Simulation summary

Formula & Case & Method & Remark & Result \\
\hline
V_O close to an interface of Si(001)/SiO₂/Al-doped HfO₂ & 0.5 Å into the amorphous SiO2 from interface 2, the first interface of SiO2 with HfO2 & TASK & one site in one model; one charge is only metastable; includes a wider rearrangement of the stack; the same calculation in HSE06 missed its lab check & +2/0 trap level above the silicon valence band edge -0.74 eV; +1/0 trap level above the silicon valence band edge -2.15 eV \\
a Si vacancy near the interface of SiO2 on Si(001) (model 3) & 3.4 Å into the Si from interface 1, at a site bonded to 4 Si & r2SCAN & one site in one model; one charge is only metastable; includes a wider rearrangement of the stack; the same calculation in HSE06 missed its lab check & -1/-2 trap level above the silicon valence band edge 1.03 eV \\